[PET-OMat-S+D3(BJ) (machine-learned potential)] Hf2ZrTiPt4S16 (C2/m) (remark: doubtful: the cell and its end members may not have kept one structure): mixing energy relative to HfZrPt2S8 and HfTiPt2S8 in the P2/m structure = -0.388 meV atom⁻¹